DFT results

Mg4IrRhGe2 [P-6m2], (11-20) surface, 8.5 Å film by r2SCAN => surface energy γ 1.3 J m-2
AgCd2GaSe4 [I-42m], (100) surface, 9.0 Å film by MACE-MPA-0 (machine-learned potential) => surface energy γ 0.5 J m-2
orthorhombic GaRu2V2(0 0 1) slab [Cmcm], 8.3 Å thick film by PBEsol => surface energy γ 2.6 J m-2
rhombohedral HfPd3(0001) slab [R-3m], 18.3 Å thick film by PBEsol => surface energy γ 1.8 J m-2
MoZn3 [Pm-3m], (111) surface, 8.8 Å film by PET-OMat-S (machine-learned potential) => surface energy γ 1.6 J m-2
hexagonal magnesium silicide (Mg2Si) [P-62m], (10-10) surface plane, 6.1 Å thick film by r²SCAN+rVV10 (remark: doubtful: it includes the strain energy of another functional's geometry) => surface energy γ 1.1 J m-2
monoclinic BiSe4Tl5(0 1 0) slab [C2/m], 8.6 Å thick film by r2SCAN (remark: doubtful: it includes the strain energy of another functional's geometry) => surface energy γ 0.3 J m-2
orthorhombic Hf2MoPtSi2(0 1 0) slab [Pmn2_1], 13.4 Å thick film by HSE06 (remark: doubtful: it includes the strain energy of another functional's geometry) => surface energy γ 2.7 J m-2
MoSi2-type AlAu2(1 0 1) slab, 12.4 Å thick film by r2SCAN => surface energy γ 1.2 J m-2
tetragonal As2Co2Zr(1 0 0) slab [P4/nmm], 7.9 Å thick film by MACE-MPA-0 (machine-learned potential) => surface energy γ 1.0 J m-2
tetragonal AgInTiZn(1 1 0) slab [P4mm], 6.3 Å thick film by HSEsol (remark: doubtful: it includes the strain energy of another functional's geometry) => surface energy γ 1.4 J m-2
orthorhombic Pb4Se3Te(1 0 0) slab [Imm2], 15.5 Å thick film by PET-MAD-S 1.6 (machine-learned potential) => surface energy γ 0.2 J m-2
cubic VW(1 1 1) slab [Fd-3m], 14.1 Å thick film by AM05 (remark: doubtful: it includes the strain energy of another functional's geometry) => surface energy γ 3.6 J m-2
monoclinic Au3Cu2(0 0 1) slab [C2/m], 13.4 Å thick film by PET-MAD-S 1.6 (machine-learned potential) => surface energy γ 1.2 J m-2 [experiment: Cu0.4Au0.6 (alloy): mean surface energy = 0.91 J/m² (1123 K)]
YGa3 [Pm-3m], (111) surface, 7.3 Å film by PBEsol => surface energy γ 1.1 J m-2
Hf2TaC2N [P3m1], (11-20) surface, 6.4 Å film by r²SCAN+SOC (remark: doubtful: it includes the strain energy of another functional's geometry) => surface energy γ 3.3 J m-2
trigonal Bi2O6Sr(11-20) slab [P-31m], 8.4 Å thick film by optB88-vdW (remark: doubtful: it includes the strain energy of another functional's geometry) => surface energy γ 1.1 J m-2
CuInS2 [Pnma], (100) surface, 12.8 Å film by BLYP (remark: doubtful: it includes the strain energy of another functional's geometry) => surface energy γ 0.0 J m-2
rhombohedral La2PPd6(0001) slab [R-3m], 17.0 Å thick film by MACE-MPA-0 (machine-learned potential) => surface energy γ 1.0 J m-2
tetragonal IrNi5Pt4(1 0 1) slab [P4/mmm], 10.6 Å thick film by HSE06 (remark: doubtful: it includes the strain energy of another functional's geometry) => surface energy γ 1.8 J m-2
orthorhombic Cu2S3Si(0 1 0) slab [Fdd2], 16.5 Å thick film by r2SCAN => surface energy γ 0.5 J m-2
BaSbAs [P21/m], (010) surface, 8.5 Å film by HSE06 (remark: doubtful: it includes the strain energy of another functional's geometry) => surface energy γ 0.4 J m-2
Ni3Fe [P63/mmc], (0001) surface, 6.0 Å film by SCAN+rVV10 (remark: doubtful: it includes the strain energy of another functional's geometry) => surface energy γ 2.4 J m-2
orthorhombic CaF4H2(0 1 0) slab [Fddd], 10.1 Å thick film by HSE06 => surface energy γ 0.4 J m-2
Nb3CN2 [Immm], (001) surface, 14.1 Å film by PBEsol => surface energy γ 2.2 J m-2
monoclinic AsPt2SnSr(1 0 0) slab [P2_1/m], 9.1 Å thick film by PET-OMAD-S (machine-learned potential) => surface energy γ 0.7 J m-2
RuO2 [P42/mnm], (110) surface, 6.3 Å film by MACE-MPA-0 (machine-learned potential) => surface energy γ 1.1 J m-2
Pb6Se5Te [P-3m1], (10-10) surface, 11.3 Å film by MS0 (remark: doubtful: it includes the strain energy of another functional's geometry) => surface energy γ 0.4 J m-2
monoclinic AgCdGaTe3(0 1 0) slab [Cm], 6.7 Å thick film by HSE06 => surface energy γ 0.2 J m-2
orthorhombic BiNiTe(1 1 0) slab [Pmn2_1], 12.7 Å thick film by PBEsol => surface energy γ 0.5 J m-2
IrRh3 [Pm-3m], (111) surface, 8.8 Å film by r²SCAN+SOC => surface energy γ 2.3 J m-2
γ-copper(I) iodide(1 1 0) slab [F-43m], 12.6 Å thick film by BLYP => surface energy γ 0.1 J m-2